{"formula": "monoclinic HfO2", "case": "Hf self-interstitial (Hf_{i}), net spin 1 μB at charge +1 and 0 μB at charge 0, in a metastable form at charge +1", "xc": "DFT-HSE06", "remark": "such barriers missed their lab check, and real ones can be far lower", "classical capture barrier from the configuration-coordinate curves (electron capture at charge +1) [eV]": 0.05, "Marcus capture barrier (electron capture at charge +1) [eV]": 0.04}